Calculated properties

* MoS2/Al2Se3 heterobilayer with polar α-In2Se3-type Al2Se3, (2×2)/(√3×√3)R30° supercell, polar layer strained to match, polarization pointing toward MoS2 on its tetrahedral side: rev-vdW-DF2 (remark: not checked against measurements) conduction band edge difference (MoS2 minus polar layer) -1.403 eV, E_C of MoS2 relative to E_vac on the polar-layer side of the stack -6.066 eV
* monolayer WS2 on a polar monolayer of CuGaP2Se6, 2×2 on 1×1 cells, the polar layer strained to fit, the polar layer's dipole towards WS2, which lies on its side with the Cu: rev-vdW-DF2 with spin-orbit coupling (remark: not checked against measurements) conduction band edge difference (WS2 minus polar layer) 0.565 eV, E_C of WS2 relative to E_vac on the polar-layer side of the stack -4.369 eV
* Al0.25Ga0.75N grown pseudomorphically on GaN(0001), GaN/Al0.25Ga0.75N interface no. 2, GaN (000-1) N-face: DFT-r2SCAN (remark: the alloy is an ordered stand-in; not checked against measurements) conduction band offset (CBM of Al0.25Ga0.75N less that of GaN) 0.32 eV
* stack of pseudomorphic Si on Si0.75Ge0.25(001), interface #2: TASK (remark: not checked against measurements) conduction band offset (CBM of Si less that of Si0.75Ge0.25) -0.22 eV
* Al0.25Ga0.75As grown pseudomorphically on GaAs(001), interface #1: HISS (remark: the alloy is an ordered stand-in; not checked against measurements) conduction band offset (CBM of Al0.25Ga0.75As less that of GaAs) 0.18 eV
* a stack of pseudomorphic In0.5Ga0.5As on InP(001), interface 1: DFT-r2SCAN (remark: the alloy is an ordered stand-in; not checked against measurements) conduction band offset (CBM of InP less that of In0.5Ga0.5As) 0.39 eV